Calculated properties

The band of the symmetric N-C stretch of CH3 bonded to N (one mode per cell) at the reacting site after the step SiMe3(NMe2) → SiMe3* + NMe2* on GaAs(110) (bare) (1.4 nm² cell) was studied in DFT (PBEsol) (remark: the product may have lower forms), where its harmonic wavenumber equals 970 cm-1.
The reaction Si-C + HCl → Si-Cl + H-C of one molecule with one Si-C bond in a-SiOCN (11 at.% H, Si$_{40}$O$_{40}$N$_{18}$C$_{10}$H$_{14}$ supercell) (mean over 3 typical bonds) was studied in PBE0-D3(BJ) on r2SCAN+rVV10 geometries (remark: barely checked against measurements; the glass is a bond-switching model; probably about 0.2 eV too low, to judge by coupled cluster on molecules; many such bonds gave no path; at some sites a higher saddle may lie on the way), where its transition-state energy (relative to the free gas and the empty glass) equals 1.64 eV and its activation barrier (from the molecule's lowest state beside the bond) equals 2.11 eV.
Within DFT (r2SCAN), an O atom (bonded to 2 In and 1 Ga; 3.26 Å from the defect) at an O vacancy holding one H (charge -1; as H on metal; the missing O was bonded to 1 In, 1 Ga and 1 Zn; nearest metals Ga at 1.7 Å, Zn at 1.7 Å, In at 2.4 Å, Ga at 2.6 Å and In at 2.9 Å) in a-InGaZnO$_4$ (remark: not checked against measurements; a learned potential made the glass; it may ionize in a larger cell; metals trap two of the electrons, and in HSE06 such forms are almost never as stable as charge +1; without the cell's charged background, about 0.2 eV higher per unit of positive charge; with the core hole its sign may differ) is found to have an initial-state O 1s binding-energy shift (relative to its element's mean in the defect-free film) of 0.01 eV and an initial-state O 1s binding-energy shift (relative to the same atom without the defect) of 0.08 eV.
Within r2SCAN+rVV10, the reaction SiH4(g) + Cl* → SiH3* + HCl(g) (exchange with a surface group; the two bonds swap partners) at a surface Sn atom next to Ge on Ge(001)-(2×1)-Cl surface (2.56 nm² cell) (remark: not checked against measurements) is found to have an activation barrier (from the adsorbed state) of 1.61 eV, a transition-state energy (relative to the separated reactants) of 1.43 eV, a reverse barrier (from the adsorbed products) of 1.33 eV and an overall barrier (largest rise from any state to a later one, desorption included) of 1.61 eV.
N on O's site next to Sr on Hf's site in HfO2 (Pca21) (charge +2, at a 3-fold site of O, C1 symmetry, local vibrational mode: the highest of 2) was studied in RPBE at r2SCAN's lattice (remark: its lab check passed, but had no case like this), where its harmonic wavenumber equals 1084 cm-1.
Within hybrid DFT (HSE06), interstitial Pt in Pb2ZrTiO6 (R3m) (with the pure elements as reservoirs) (remark: a lower state may be missing; a hybrid suits this metal reservoir poorly; not checked against measurements) is found to have a formation energy with Fermi level in mid gap of 2.42 eV, a most stable charge with Fermi level in mid gap of 2 e, a formation energy with Fermi level at valence band top (charge +4) of -3.74 eV, a formation energy with Fermi level at valence band top (charge +3) of -2.63 eV and a formation energy with Fermi level at valence band top (charge +2) of -1.49 eV.
Within r2SCAN-D4//ωB97X-D3(BJ), the gas-phase dissociative ionization e⁻ + WHEt5 → WEt5⁺ + H + 2 e⁻ (remark: not checked against measurements) is found to have a thermochemical threshold energy at 0 K of 7.98 eV.
The band of the antisymmetric C-H stretch of CH2 bonded to C and Ru (2 modes per cell) at the reacting site after the step Ru(dmbd)(CO)3 → Ru(dmbd)(CO)2* + CO (dmbd = 2,3-dimethylbutadiene) on β-Si$_3$N$_4$(0001) with 6.0 NH$_2$/nm² and 6.0 NH/nm² (1.5 nm² cell) was studied in r2SCAN+rVV10 (remark: the product may have lower forms), where its mean length of the stretching bonds equals 1.087 Å and its Cartesian force constant between the bond's two atoms (along the bond) equals 31.6 eV/Å².
Within LAK on r2SCAN geometries, a Ga atom (bonded to 4 O; 3.17 Å from the defect) at an O vacancy (charge +2; the missing O was bonded to 3 Ga; nearest metals Ga at 2.0 Å, Ga at 2.2 Å, Ga at 2.3 Å, Ga at 3.2 Å and In at 3.5 Å) in indium gallium oxide (amorphous, 1 In per 1 Ga) (remark: such values missed their lab check; a learned potential made the glass; the sign means little, as η is near 1) is found to have a quadrupole coupling C_Q of ⁷¹Ga of -10.1 MHz.
A Zn atom (bonded to 5 O; 3.92 Å from the defect) at an O vacancy holding two H (charge 0; as two H on metals; the missing O was bonded to 3 Ga; nearest metals Ga at 1.9 Å, Ga at 2.1 Å, Ga at 2.6 Å, Ga at 3.0 Å and Ga at 3.4 Å) in amorphous Ga-Zn oxide (Ga:Zn = 5:1) was studied in HSE06 on r2SCAN geometries (remark: such values missed their lab check; a learned potential made the glass), where its quadrupole coupling C_Q of ⁶⁷Zn equals -11.2 MHz.
HCOO(ads) on Rh(211) (1.7 CH3C5H4/nm² preadsorbed) (1.78 nm² cell) was studied in r2SCAN+rVV10//rev-vdW-DF2 (remark: the same calculation in rev-vdW-DF2 missed its lab check on clean surfaces; the layer has a lower arrangement that the search missed; the slab's lower magnetic state isn't used), where its formation energy (against H2O(g), CH4(g) and H2(g)) equals 0.65 eV.
Hf–N bond cleavage in HfF$_3$-NHHf(OH)$_3$ (a cluster model of an oxidized hafnium nitride surface) by H$_3$PO$_4$ in aqueous solution (3 further explicit waters, etchant at 1 mol/L, a path on which the metal first binds the new group) was studied in ωB97M-V/SMD//B3LYP-D4 (remark: this method missed its lab check; the change with temperature is unreliable; the metal has fewer neighbors than in many solids, so may react far more easily than its film; the metal may hold too few waters; ωB97M-V's barriers on metals are below measured ones; forms with a further bridge, which can be much lower, were left out), where its Gibbs energy barrier at 80 °C (largest rise from the reactants or any minimum reached first) equals 67.5 kJ/mol, its log10 of the Eyring rate per bond in s⁻¹ (80 °C, 1 mol/L of etchant) equals 2.9, its Gibbs energy barrier at 160 °C (largest rise from the reactants or any minimum reached first) equals 67.6 kJ/mol and its log10 of the Eyring rate per bond in s⁻¹ (160 °C, 1 mol/L of etchant) equals 4.8.
Within RPBE, a single Zr adatom at a B step (with a triangular microfacet) of Ti(0001) (remark: the same calculation in r2SCAN+rVV10 missed its lab check on barriers) is found to have a hopping barrier on the upper terrace of 0.012 eV, a hopping barrier along the step's foot of 0.269 eV, a barrier for descending the step by a hop, from its upper edge of 1.529 eV, a Ehrlich-Schwoebel barrier by a hop (descent saddle less terrace saddle) of 1.392 eV, a barrier for descending the step by exchange, from its upper edge of 0.345 eV and a Ehrlich-Schwoebel barrier by exchange (descent saddle less terrace saddle) of 0.208 eV.
An In atom (bonded to 6 O; 2.65 Å from the defect) at interstitial H (charge +1; as a hydroxyl; nearest metals In at 2.5 Å, In at 2.7 Å, In at 2.8 Å, Zn at 2.9 Å and Zn at 3.1 Å) in amorphous oxide with a metal composition of In:Ga:Zn = 2:1:3 was studied in LAK on r2SCAN geometries (remark: such values missed their lab check, which had only other elements; a learned potential made the glass), where its quadrupole coupling C_Q of ¹¹⁵In equals 339 MHz.
Within r2SCAN on r2SCAN+rVV10 geometries, one Xe atom in amorphous GeS2 (at one cell's lowest site, centred 3.71 Å from the nearest atom of the undisturbed glass, closest contact Xe to S 3.74 Å) (remark: not checked against measurements; a learned potential made the glass) is found to have a solution energy (from the free gas, negative if bound) of -0.12 eV.
Within HSE06 on r2SCAN geometries, an In atom (bonded to 6 O; 3.92 Å from the defect) at an O vacancy with one H 4.0 Å away (charge -1; as H on metal; the missing O was bonded to 2 In and 2 Zn; the metals nearest to the vacant site are Ga at 1.6 Å, In at 1.6 Å, Zn at 2.1 Å, Ga at 3.2 Å and Zn at 3.4 Å) in amorphous oxide with a metal composition of In:Ga:Zn = 3:1:1 (remark: such values missed their lab check, which had only other elements; a learned potential made the glass; it may ionize in a larger cell; metals trap two of the electrons, and in HSE06 such forms are almost never as stable as charge +1) is found to have a quadrupole coupling C_Q of ¹¹⁵In of 164 MHz.
Within LAK on r2SCAN geometries, the 60 Zn atoms in indium zinc oxide (amorphous, 1 In per 5 Zn) (defect-free, quenched sample 6) (remark: such values missed their lab check; a learned potential made the glass) is found to have a mean size of the quadrupole coupling C_Q of ⁶⁷Zn (over all) of 21.1 MHz, a mean size of the quadrupole coupling C_Q of ⁶⁷Zn (over the 5 bonded to 3 O) of 51.5 MHz, a mean size of the quadrupole coupling C_Q of ⁶⁷Zn (over the 50 bonded to 4 O) of 18.9 MHz and a mean size of the quadrupole coupling C_Q of ⁶⁷Zn (over the 5 bonded to 5 O) of 13.6 MHz.
Within r2SCAN-D4//ωB97X-D3(BJ), the gas-phase dissociative ionization e⁻ + Hf(vinyl)(NMe2)3 → Hf(NMe2)3 + C2H3⁺ + 2 e⁻ (remark: not checked against measurements) is found to have a thermochemical threshold energy at 0 K of 12.39 eV.
One H2O molecule in TiSi$_2$O$_6$ (amorphous) (at one cell's lowest site, centred 2.14 Å from the nearest atom of the undisturbed glass, closest contact O to Ti 2.24 Å, at rest) was studied in r2SCAN+rVV10 (remark: a learned potential made the glass; bonds of the glass change), where its harmonic wavenumber of the guest with the glass held still (highest mode) equals 3790 cm-1, its harmonic wavenumber of the guest with the glass held still (2nd highest mode) equals 3680 cm-1, its harmonic wavenumber of the guest with the glass held still (3rd highest mode) equals 1570 cm-1, its harmonic wavenumber of the guest with the glass held still (4th highest mode) equals 520 cm-1, its harmonic wavenumber of the guest with the glass held still (5th highest mode) equals 440 cm-1 and its harmonic wavenumber of the guest with the glass held still (6th highest mode) equals 390 cm-1.
Within DD-r2SCAN, Fe substituting for Ga paired with a Ga vacancy in gallium nitride (net spin 6 μB at charge -2 and 5 μB at charge -3, in a metastable form at charge -3) (remark: the spin is unsure; such values missed their lab check) is found to have a relaxation energy (charge -2, from the geometry of charge -3) of 0.61 eV, a Huang Rhys factor (charge -2, from the geometry of charge -3) of 14, an effective phonon energy (charge -2, along the -2/-3 configuration coordinate) of 38 meV, a relaxation energy (charge -3, from the geometry of charge -2) of 0.68 eV, a Huang Rhys factor (charge -3, from the geometry of charge -2) of 14 and an effective phonon energy (charge -3, along the -2/-3 configuration coordinate) of 41 meV.
An ordered monolayer of the phosphonic acid C8H19O3P (R-PO(OH)2 → RPO3H* + ½ H2, R = octyl) on bare Pt(111) (4.28 molecules per nm², 2 per cell) was studied in r2SCAN+rVV10 on rev-vdW-DF2 geometries (remark: not checked against measurements), where its work function of the uncoated surface equals 5.84 eV.
Within harmonic transition-state theory on rev-vdW-DF2, Cl atom transfer from adsorbed Al(CH$_3$)Cl$_2$ to the Al-terminated NiAl(100) surface, leaving Al(CH$_3$)Cl* (remark: this method missed its lab check on barriers) is found to have a log10 of the forward rate constant in s⁻¹ (200 °C) of 10.5, a log10 of the forward rate constant in s⁻¹ (300 °C) of 10.9, a log10 of the forward rate constant in s⁻¹ (400 °C) of 11.3, a log10 of the backward rate constant in s⁻¹ (300 °C, per site at unit coverages) of 10.9 and a log10 of the reaction probability per collision from the gas (300 °C) of 0.0.
single Ca adatom on a free-standing pristine GaS monolayer was studied in r2SCAN+rVV10 (remark: not checked against measurements), where its barrier to pass through the sheet from where it lands equals 2.43 eV.
Hf$_{0.5}$Zr$_{0.5}$O$_2$ in the polar orthorhombic Pca2_1 structure with Al replacing 3.12% and Gd replacing 3.12% of the cations, charge-balanced by vacancies on 1.56% of the O sites (stress-free, one quasi-random Hf15Zr15AlGdO63 cell, single domain, axis 1 the long one and 3 along the polarization as counted from fluorite) was studied in DFT (PBEsol) (remark: not checked against measurements), where its elastic constant C11 equals 335 GPa, its elastic constant C22 equals 371 GPa, its elastic constant C33 equals 370 GPa, its elastic constant C23 equals 126 GPa, its elastic constant C13 equals 106 GPa and its elastic constant C12 equals 135 GPa.
Within DFT (r2SCAN), an In atom (bonded to 5 O and 1 H; to 6 O without the defect; 2.22 Å from the defect) at an O vacancy holding one H (charge +1; as H on metal; the missing O was bonded to 3 In and 1 Ga; nearest metals In at 2.1 Å, In at 2.3 Å, In at 2.3 Å, Ga at 2.4 Å and Ga at 3.7 Å) in amorphous oxide with a metal composition of In:Ga:Zn = 3:2:1 (remark: not checked against measurements; a learned potential made the glass; without the cell's charged background, about 0.2 eV higher per unit of positive charge; with the core hole its sign may differ) is found to have an initial-state In 1s binding-energy shift (relative to its element's mean in the defect-free film) of -0.44 eV and an initial-state In 1s binding-energy shift (relative to the same atom without the defect) of 0.25 eV.
the aqueous cleavage of the Si-O bond of Si(OH)3-OSi(OH)3 (a cluster model of SiO2) by HF (2 further explicit waters, etchant at 1 mol/L, associative path) was studied in ωB97M-V/C-PCM//B3LYP-D4 (remark: this method missed its lab check; in ωB97M-V/SMD it lies below a neighboring minimum, so is no barrier from that side), where its Gibbs energy of the second transition state relative to the separated reactants (H transfer, 25 °C) equals 43.5 kJ/mol.
CO adsorbed on Si-terminated PtSi(011) (axes b < a < c) precovered with 5.1 Cl per nm² (1.58 nm² cell) was studied in rev-vdW-DF2, where its net Bader charge on the adsorbate equals -0.01 e, its work function change on adsorption equals -0.07 eV and its highest harmonic wavenumber of the adsorbate equals 2070 cm-1.
Within G0W0@ωB97X-D3(BJ)//ωB97X-D3(BJ), gaseous CoH(CO)4 (name: tetracarbonylhydridocobalt) (remark: not checked against measurements) is found to have a binding energy of occupied level 7 (counted from the highest, with levels of like energy grouped) of 16.6 eV, a binding energy of occupied level 8 (counted from the highest, with levels of like energy grouped) of 17.2 eV, a binding energy of occupied level 9 (counted from the highest, with levels of like energy grouped) of 19.2 eV, a binding energy of occupied level 10 (counted from the highest, with levels of like energy grouped) of 19.9 eV and a binding energy of occupied level 11 (counted from the highest, with levels of like energy grouped) of 35.2 eV.
Within harmonic transition-state theory on optB88-vdW//rev-vdW-DF2, SiHCl$_3$* → SiCl$_3$* + H* over Si-terminated CoSi$_2$(111) in the presence of 3.4 acetylacetonate (acac) per nm² (1.49 nm² cell, acac: acetylacetonate) (remark: the same calculation in rev-vdW-DF2 missed its lab check on clean surfaces' barriers; the layer rearranges into a lower form than its reference; the layer has a lower arrangement that the search missed; counts from the reactant's rearranged layer; the barrier may be too low, as DFT didn't follow the whole path; a lower path may have been missed; may be too fast, as any rise to the separated fragments isn't counted) is found to have a log10 of the forward rate constant in s⁻¹ (200 °C) of -9.0, a log10 of the forward rate constant in s⁻¹ (300 °C) of -5.3 and a log10 of the forward rate constant in s⁻¹ (400 °C) of -2.7.
An O atom (bonded to 3 Ga at 1.89 to 1.94 Å) in indium gallium oxide (amorphous, 1 In per 5 Ga) (defect-free, quenched sample 4) was studied in r2SCAN with semicore states (remark: such values missed their lab check; a learned potential made the glass), where its quadrupole coupling C_Q of ¹⁷O equals 4.91 MHz.
Within DFT (r2SCAN), an O atom (bonded to 1 Ga and 2 Zn; 3.41 Å from the defect) at an O vacancy (charge +2; the missing O was bonded to 4 Zn; nearest metals Zn at 2.1 Å, Zn at 2.6 Å, Zn at 2.8 Å, Zn at 2.9 Å and Ga at 3.5 Å) in amorphous oxide with a metal composition of In:Ga:Zn = 1:3:6 (remark: not checked against measurements; a learned potential made the glass; without the cell's charged background, about 0.2 eV higher per unit of positive charge; with the core hole its sign may differ) is found to have an initial-state O 1s binding-energy shift (relative to its element's mean in the defect-free film) of -0.36 eV and an initial-state O 1s binding-energy shift (relative to the same atom without the defect) of 0.10 eV.
Within DFT (r2SCAN), He trapped at a vacancy of N in tantalum nitride (P-62m) (He next to 3 Ta and 1 N) is found to have a vibrational energy ħω of He in the fixed host (lowest of three modes) of 51 meV, a vibrational energy ħω of He in the fixed host (middle of three modes) of 61 meV and a vibrational energy ħω of He in the fixed host (highest of three modes) of 131 meV.